DFT results

Ga$_5$BAs$_6$ (Pmm2); r2SCAN+D3(BJ)-ATM; average volume per atom: 20.8 Å3/atom